DFT results

FePd4 (I4/m) | PBEsol+DMFT | maximum long-time d-shell magnetic moment in the paramagnetic phase: 3.046 μB | instantaneous d-shell moment (maximum over sites): 3.143 μB